Q: What does HSE06 hybrid DFT give for the N self-interstitial in β-silicon nitride (charge +2, spin 1/2, about Cs symmetry, nucleus: N with 3 Si at 1.68 to 1.76 Å, 3.35 Å from the atom with the most spin, mean of 2 alike)?
A: The a_iso(¹⁴N) is 2.97 MHz, the axial part b of the ¹⁴N hyperfine interaction (A∥ = a_iso + 2b) is 1.41 MHz, the ¹⁴N NQCC is -2.04 MHz, the EFG asymmetry parameter η is 0.28, the net spin within the atom's Voronoi cell is 0.023 electrons and the atomic s spin population ρs (PAW sphere) is 0.001 electrons.

Task: estimate the r2SCAN meta-GGA result for an O atom (bonded to 2 In and 2 Zn at 1.94 to 2.17 Å) in amorphous InGaZnO4 (defect-free, melt-quenched sample 1) (remark: such values missed their lab check; a learned potential made the glass).
Answer: ¹⁷O C_Q 1.78 MHz and EFG asymmetry parameter η 0.31

Q: What does DFT (PBEsol) give for polar orthorhombic (Pca21) HfO2 (0% biaxially strained (001) film, homogeneous polarization reversal by polar/spacer layer interchange) (remark: the same calculation in r2SCAN+rVV10 missed its lab check; real films switch at far lower fields)?
A: The intrinsic coercive field for forward switching, from the steepest slope of the energy path is 18.7 MV/cm and the ideal coercive field from the steepest point of the switching energy profile, backward is 19.2 MV/cm.

Task: estimate the r2SCAN+rVV10 result for SiH2Cl2 adsorbed on GaN(0001), with NH2 on three in four of the top Ga atoms and NH3 on the rest (coverage 0.95 per nm², intact) (remark: the slab has an unscreened polarization field).
Answer: closest nonbonded contact between adsorbate Cl and surface H 2.85 Å, largest change in d(Si–Cl) from the free to the adsorbed molecule 0.008 Å and largest change in d(Si–H) from the free to the adsorbed molecule -0.002 Å

Task: estimate the RPA+rSE@PBEsol//r2SCAN+rVV10 result for HfCl4 on Si(100)-(2×1) with each dimer atom capped by a single Br (molecularly adsorbed at 0.85 per nm²) (remark: not checked against measurements).
Answer: adsorption energy E_ads (negative = exothermic) -0.37 eV

Q: What does r2SCAN+rVV10 give for t-phase ZrO2 (space group P42/nmc) with 3.12 cation% Gd and 3.12 cation% Nb (zero pressure, one Zr30GdNbO64 SQS)?
A: The Bader charge of Gd (average) is 2.22 e, the Bader charge of Zr (average) is 2.70 e, the Bader charge of Nb (average) is 2.84 e and the Bader charge of O (average) is -1.34 e.

Task: estimate the r2SCAN ΔSCF on r2SCAN+rVV10 geometries result for a Hf atom (in Cl3Hf; bonded to 3 Cl, and to 2 O of the surface) of the adsorbed product of the step O-H* + HfCl4 → O-HfCl3* + HCl on α-cristobalite SiO2(101) surface with 4.9 single silanol groups per nm² (θ = 0.61 nm⁻²) (remark: its lab check passed, but had no case like this; its calibration, in a metal, may not carry over; the product may have lower forms; less sure for a transition metal in a compound).
Answer: Hf 4f7/2 core ionization energy (relative to the vacuum level of the surface with no adsorbate, calibrated using one experimental peak) 23.26 eV

Q: What does r2SCAN+rVV10 give for a free-standing (101) film of 8 cation layers cut from polar orthorhombic (Pca21) Hf0.5Zr0.5O2 (polar axis c, Hf and Zr in alternate planes, with 3 H2O taken up on each face per 37 Å² cell) (remark: not checked against measurements)?
A: The E_rel of the parent crystal (reference: bulk monoclinic P21/c) is 38.7 meV per cation.

Q: What does r2SCAN + T-matrix and Boltzmann transport give for substitutional As on the N site in c-boron nitride (+2 charge state, excluding phonon scattering by free carriers) (remark: this method missed its lab check on dopants that give free carriers; the defect's scattering is probably a little low; rough, as its electronic state depends on the k-points; the force constants are rough)?
A: The defect concentration nd that lowers κL by 10% at 300 K is 1.6e+18 cm^-3 and the defect concentration nd that lowers κL by 50% at 300 K is 2.7e+19 cm^-3.

Task: estimate the PBEsol (partly with r2SCAN force constants) + T-matrix result for substitutional F on the O site in alpha-alumina (q = -1, off-site relaxation to a geometry resembling F_i + neighboring vacancy) (remark: not checked against measurements; the defect's scattering is probably a little low; a weak resonance can come from the cell's size).
Answer: resonant frequency of phonon–defect scattering 2.9 THz

Q: What does r2SCAN meta-GGA give for O interstitial in amorphous In-Ga-Zn-O (In:Ga:Zn = 5:1:6) (at a site where it rests at charge 0 as a peroxide ion, with O bonded to Zn at 2.00 Å, In at 2.18 Å, and O bonded to Zn at 2.05 Å, In at 2.20 Å, In at 2.34 Å) (remark: a learned potential made the glass; not checked against measurements, and a related check on crystals missed; one site in one model; includes a lasting rearrangement of the glass)?
A: The (0/2-) charge transition level above the VBM is 0.39 eV.

Task: estimate the ωB97M-V/C-PCM//B3LYP-D4 result for the aqueous cleavage of the Si-Cl bond of SiCl3-Cl by water (3 further explicit waters, in pure water, associative path) (remark: this method missed its lab check).
Answer: ΔG(separated reactants → product complex) at 25 °C -26.1 kJ/mol

Task: estimate the DFT (PBEsol) result for zinc impurity at the (11-24)[1-100] symmetric tilt boundary in hexagonal close-packed ruthenium (solute coverage of one atom per 0.65 nm²) (remark: only its sign in r2SCAN was checked against measurements).
Answer: solute-induced change in the work of separation per solute atom in the Rice-Wang model, lowest-energy site on either fracture surface (negative = embrittling) -1.34 eV

Q: What does ωB97M-V/SMD//B3LYP-D4 with 12 explicit outer waters give for [Co(H3SiO4)2(H2O)4] in aqueous solution (octahedral, quartet, ligand bound by 2 O, protonated at O ×6; ligand, in any protonation state: silicate)?
A: The total intrinsic atomic orbital (IAO) charge on the outer waters is 0.15 e.

Q: What does DFT-LDA give for 1L SnS2 sliding on 1L HfS2 in parallel orientation from AbC-AbC to AbC-BcA stacking (registry given bottom first, anions in caps, strained to a shared lattice constant a) (remark: not checked against measurements)?
A: The peak interlayer shear stress (out of AbC AbC stacking) is 479 MPa.

Task: estimate the ωB97M(2)//PBE0-D3(BJ) result for the gas-phase reaction HfCp(NEt2)3 → HfCp(NEt2)2 + NEt2 (remark: not checked against measurements).
Answer: bond dissociation energy at 298 K (as an enthalpy) 379.1 kJ/mol